Pt2SiSn in Fdd2 was studied in PBEsol, where its near-Fermi-level density of states (DOS, window half-width ≈ 0.4 eV) equals 0.395 states/eV per atom, its polycrystalline shear modulus in the Voigt-Reuss-Hill approximation equals 36.81 GPa, its Young's modulus (Voigt–Reuss–Hill average) equals 102.7 GPa, its Poisson's ratio (Voigt–Reuss–Hill average) equals 0.394, its polycrystalline longitudinal elastic wave velocity vl equals 4.077 km/s and its transverse wave speed cT in a polycrystalline solid equals 1.702 km/s.

Ag2Sb2MnTe6 in C2/m was studied in r2SCAN+rVV10, where its net magnetization equals 0.35 μB per atom.

Within PBEsol, dicobalt carbide in No. 58 (under uniaxial strain of -2.25% in the [100] direction) (remark: doubtful: the average over energy may be far from the value at the Fermi level itself, and can even change the other way) is found to have a near-Fermi-level density of states (DOS, window half-width ≈ 0.2 eV) of 0.873 states/eV per atom.

Au2Ag2Ga in Cmcm was studied in SG4, where its near-Fermi-level density of states (DOS, window half-width ≈ 0.2 eV) equals 0.263 states/eV per atom and its total-energy difference E − E_C2/c equals 47.67 meV per atom.

NbVS5 in No. 129 was studied in vdW-DF-C09, where its computed band gap Eg equals 0.00 eV.

Within PBEsol, Ti2CrIr2NiIn2 in P-4m2 is found to have a frequency of the lowest Γ-point optical mode (negative values denote imaginary frequencies) of 57.47 cm-1.

Bi2GaSbTe6 in No. 1 was studied in r2SCAN+rVV10 (remark: doubtful), where its directionally averaged hole effective mass (harmonic mean) equals 0.239 m_0.

Ti4CrN4 in No. 87 was studied in BEEF-vdW, where its E_f equals -1.37 eV per atom.

Within PBEsol, Mo5RhPt2 in No. 156 is found to have a mean atomic volume of 15.1 Å³ per atom.

Within r2SCAN+D3(BJ), C8H18N2Te4 in C2/m (at 1 GPa) is found to have a directionally averaged hole effective mass (harmonic mean) of 3.201 m_0.

Within LDA, Ti3NiPd2Ge2Si in No. 38 is found to have a mean atomic volume of 14.0 Å³ per atom.

Within OFR2, Mo5Co in No. 65 (remark: doubtful: it includes the strain energy of another functional's geometry) is found to have an E_f of 0.12 eV per atom.

LaPdPtGe2 in No. 5 was studied in r2SCAN, where its mean atomic volume equals 19.7 Å³ per atom.

Within PBEsol, CuNiO2 in No. 166 is found to have a net magnetization of 0.24 μB per atom.

Zr2GaB in No. 166 (+0.5% (11-20) biaxial strain) was studied in PBEsol, where its near-Fermi-level density of states (DOS, window half-width ≈ 0.2 eV) equals 0.477 states/eV per atom, its mean carrier speed at the Fermi energy equals 4.484 10⁵ m/s, its strain-induced change in total energy equals 0.568 meV per atom and its average of the two in-plane principal stresses (tension taken as positive) equals 1.087 GPa.

Pb3CdSe4 in No. 123 (under uniaxial strain of -4.5% in the [110] direction) was studied in PET-MAD-S 1.6 (machine-learned potential), where its mean atomic volume equals 27.2 Å³ per atom.